Simulation summary

Q: What does r2SCAN give for CaZn2Ga (space group R-3m)?
A: The V/N is 20.6 A^3/atom.